[transition-state theory on optB88-vdW//r²SCAN+rVV10] clean W(110), reaction Hf(NMe2)4 → Hf(NMe2)3* + NMe2* (Hf(NMe2)4 = tetrakis(dimethylamido)hafnium) at a full inhibitor layer of butanethiol (bound by BuSH → C4H9* + S* + ½ H2; 2.7 per nm²), less one molecule per cell,, 1.48 nm² supercell, gas pressure 10 Pa (remark: not checked against measurements; with estimated vibrations): base-10 logarithm of the unimolecular rate constant from the adsorbed state in s⁻¹ at 250 °C = 5.5
[transition-state theory on rev-vdW-DF2//r²SCAN+rVV10] amorphous Al2O3 with 7.2 OH/nm², reaction O-H* + HfCp2Me2 → O-Hf(C5H5)Me2* + CpH (HfCp2Me2 = bis(cyclopentadienyl)dimethylhafnium), 1.11 nm² supercell, gas pressure 10 Pa (remark: this method missed its lab check on sticking probabilities; a lower path may exist; includes a surface proton's move; one patch of a glass that a learned potential made; the slab has a lower form; with estimated vibrations): base-10 logarithm of the unimolecular rate constant from the adsorbed state in s⁻¹ at 250 °C = 6.8
[transition-state theory on ωB97M-V//r²SCAN+rVV10] amorphous Si3N4 with surface densities of 4.3 NH2 and 4.3 NH per nm², reaction Ru(dmbd)(CO)3 → RuC9H10O3(NH2)* (in which the surface's Si-N bond parts, with what it took from the surface in brackets; Ru(dmbd)(CO)3 = tricarbonyl(2,3-dimethylbutadiene)ruthenium), 1.16 nm² supercell, gas pressure 10 Pa (remark: r2SCAN+rVV10 missed its lab check on sticking probabilities; its edge-sharing tetrahedra may be unusually reactive; one patch of a glass that a learned potential made; the slab has a lower form; with estimated vibrations): base-10 logarithm of the unimolecular rate constant from the adsorbed state in s⁻¹ at 250 °C = -7.7
[transition-state theory on optB88-vdW//r²SCAN+rVV10] bare Cu(111), reaction Ru(EtCp)2 → Ru(EtCp)* + EtCp* (Ru(EtCp)2 = bis(ethylcyclopentadienyl)ruthenium) at a full inhibitor layer of 1-octanethiol (bound by OctSH → C8H17S* + ½ H2; 6.1 per nm²), less one molecule per cell,, 1.48 nm² cell, gas at 10 Pa (remark: not checked against measurements; from a constrained structure, not a true saddle; the inhibitors move aside, over an unknown barrier; with estimated vibrations): base-10 logarithm of the unimolecular rate constant from the adsorbed state in s⁻¹ at 250 °C = -45.4
[transition-state theory on optB88-vdW//r²SCAN+rVV10] amorphous SiO2 with 4.1 OH/nm², reaction SiMe3(NHSiMe3) → hmds* + H* (by N-H scission, opening one of the surface's Si-O bonds; SiMe3(NHSiMe3) = hexamethyldisilazane), 1.45 nm² supercell, gas pressure 10 Pa (remark: r2SCAN+rVV10 missed its lab check on sticking probabilities; one patch of a glass that a learned potential made; the adsorbed and transition states count from slightly different forms of the surface; the slab has a lower form; with estimated vibrations): base-10 logarithm of the unimolecular rate constant from the adsorbed state in s⁻¹ at 250 °C = -1.0
[transition-state theory on rev-vdW-DF2//r²SCAN+rVV10] amorphous TiO2 with 4.1 OH per nm², reaction O-H* + MoCl5 → O-MoCl4* + HCl at a full inhibitor layer of butanethiol (bound by BuSH + OH* → C4H9S* + H2O; 2.7 per nm²), 1.46 nm² cell, gas at 10 Pa (remark: not checked against measurements; a lower path may exist; an unconfirmed saddle; one patch of a glass that a learned potential made; with estimated vibrations): base-10 logarithm of the unimolecular rate constant from the adsorbed state in s⁻¹ at 400 °C = 2.4
[transition-state theory on HSE06-D3(BJ)//r²SCAN+rVV10] amorphous HfO2 with 6.7 OH/nm², reaction O-[C6H11]* + HfCp(NMe2)3 → O-Hf(C5H5)(NMe2)2* + [C6H11]NMe2 (HfCp(NMe2)3 = (cyclopentadienyl)tris(dimethylamido)hafnium) at a full inhibitor layer of 3-hexyne (bound by hexyne + H* → C6H11*; 2.5 per nm²), less one molecule per cell,, 1.19 nm² supercell, gas pressure 10 Pa (remark: not checked against measurements; an unconfirmed saddle; one patch of a glass that a learned potential made; with estimated vibrations): base-10 logarithm of the unimolecular rate constant from the adsorbed state in s⁻¹ at 250 °C = -6.5
[transition-state theory on HSE06-D3(BJ)//r²SCAN+rVV10] amorphous Ta2O5 with 4.7 OH per nm², reaction O-H* + MoCl5 → O-MoCl4* + HCl at a full inhibitor layer of aniline (bound by aniline + OH* → C6H6N* + H2O; 3.9 per nm²), less one molecule per cell,, 1.27 nm² cell, gas at 10 Pa (remark: not checked against measurements; one patch of a glass that a learned potential made; the adsorbed precursor is ionized, so this holds only at about one per cell; the slab has a lower form; with estimated vibrations): base-10 logarithm of the unimolecular rate constant from the adsorbed state in s⁻¹ at 400 °C = 7.8
[transition-state theory on HSE06-D3(BJ)//r²SCAN+rVV10] Cu2O(100) with 5.6 bridging OH/nm² (model of native copper oxide), reaction O-H* + Ru(tmm)(CO)3 → O-Ru(CO)3(tmm·H)* (Ru(tmm)(CO)3 = tricarbonyl(trimethylenemethane)ruthenium) at a full inhibitor layer of butylphosphonic acid (bound by BuPO3H2 + OH* → PC4H10O3* + H2O; 5.6 per nm²), less one molecule per cell,, 1.43 nm² supercell, gas pressure 10 Pa (remark: not checked against measurements; from a constrained structure, not a true saddle; the reference layer relaxed to a lower form; with estimated vibrations): base-10 logarithm of the unimolecular rate constant from the adsorbed state in s⁻¹ at 250 °C = -40.4
[transition-state theory on optB88-vdW//r²SCAN+rVV10] Si(100)-(2×1), with one Cl on each dimer atom, reaction aniline → NHPh* + H* (by N-H scission, opening one of the surface's Si-Si bonds), 1.18 nm² cell, gas at 10 Pa (remark: r2SCAN+rVV10 missed its lab check on sticking probabilities; with estimated vibrations): base-10 logarithm of the unimolecular rate constant from the adsorbed state in s⁻¹ at 250 °C = -2.7
[transition-state theory on rev-vdW-DF2//r²SCAN+rVV10] clean TiN (100) facet, reaction Mo(PhEt)2 → C16H19Mo* + H* (by C-H scission, with the H going to the surface's N; Mo(PhEt)2 = bis(ethylbenzene)molybdenum), 1.16 nm² supercell, gas pressure 10 Pa (remark: this method missed its lab check on sticking probabilities; crowded by its periodic images; with estimated vibrations): base-10 logarithm of the unimolecular rate constant from the adsorbed state in s⁻¹ at 250 °C = 2.4
[transition-state theory on optB88-vdW//r²SCAN+rVV10] amorphous MoO3 surface bearing 4.1 OH groups per square nanometer, a model of the native oxide on Mo metal, reaction O-H* + HfCpCl3 → O-HfCl3* + CpH (HfCpCl3 = trichloro(cyclopentadienyl)hafnium), 1.46 nm² supercell, gas pressure 10 Pa (remark: r2SCAN+rVV10 missed its lab check on sticking probabilities; one patch of a glass that a learned potential made; with estimated vibrations): base-10 logarithm of the unimolecular rate constant from the adsorbed state in s⁻¹ at 250 °C = -0.8
[transition-state theory on optB88-vdW//r²SCAN+rVV10] clean Ru(0001), reaction RuCp2 → C10H9Ru* + H* (by C-H scission; RuCp2 = bis(cyclopentadienyl)ruthenium) at a full inhibitor layer of (dimethylamino)trimethylsilane (bound by SiMe3(NMe2) → SiC5H14N* + ½ H2; 1.9 per nm²), 1.57 nm² supercell, gas pressure 10 Pa (remark: not checked against measurements; an unconfirmed saddle; the inhibitors move aside, over an unknown barrier; with estimated vibrations): base-10 logarithm of the unimolecular rate constant from the adsorbed state in s⁻¹ at 250 °C = 7.6, log k_b (base 10, backward reaction, s⁻¹) at 250 °C = 5.5, log10 of the reaction probability per impingement at T = 250 °C = -3.4
[transition-state theory on rev-vdW-DF2//r²SCAN+rVV10] bare Pt(111), reaction [C6H15O3Si]* + Hf(NMe2)4 → NMe2* + [C6H15O3Si]Hf(NMe2)3* (Hf(NMe2)4 = tetrakis(dimethylamido)hafnium) at a full inhibitor layer of trimethoxy(propyl)silane (bound by Si(nPr)(OMe)3 → SiC6H15O3* + ½ H2; 1.8 per nm²), 1.67 nm² cell, gas at 10 Pa (remark: not checked against measurements; an unconfirmed saddle; with estimated vibrations): base-10 logarithm of the unimolecular rate constant from the adsorbed state in s⁻¹ at 250 °C = 0.9
[transition-state theory on HSE06-D3(BJ)//r²SCAN+rVV10] amorphous Si2N2O with 1.7 NH2, 3.4 OH and 3.4 NH per nm², reaction O-H* + PH2(tBu) → O-PH(tBu)* + H2 (PH2(tBu) = (tert-butyl)phosphine), 1.18 nm² cell, gas at 10 Pa (remark: r2SCAN+rVV10 missed its lab check on sticking probabilities; its edge-sharing tetrahedra may be unusually reactive; one patch of a glass that a learned potential made; the slab has a lower form; with estimated vibrations): base-10 logarithm of the unimolecular rate constant from the adsorbed state in s⁻¹ at 250 °C = -12.8
[transition-state theory on optB88-vdW//r²SCAN+rVV10] bare Mo(110), reaction Mo(NMe2)4 → Mo(NMe2)3* + NMe2* (Mo(NMe2)4 = tetrakis(dimethylamido)molybdenum) at a full inhibitor layer of acetic acid (bound by AcOH → C2H3O* + O* + ½ H2; 3.9 per nm²), 1.54 nm² cell, gas at 10 Pa (remark: not checked against measurements; from a constrained structure, not a true saddle; the adsorbed precursor is ionized, so this holds only at about one per cell; the inhibitors move aside, over an unknown barrier; the top may be a constrained point on the way into the layer; with estimated vibrations): base-10 logarithm of the unimolecular rate constant from the adsorbed state in s⁻¹ at 250 °C = -5.9